Computed values

| formula | symmetry | functional | arithmetic mean of the Voigt and Reuss shear moduli [GPa] | Hill Young's modulus EH [GPa] | Poisson's ratio (Voigt–Reuss–Hill average) | speed of sound (longitudinal, polycrystalline) [km s⁻¹] | isotropic aggregate VS [km s⁻¹] | Debye temperature ΘD from the average sound velocity [K] |
|---|---|---|---|---|---|---|---|---|
| Sr2PtO4 | Cmmm, no. 65 | MACE-MPA-0 (machine-learned potential) | 37.06 | 96.84 | 0.307 | 4.685 | 2.474 | 320.1 |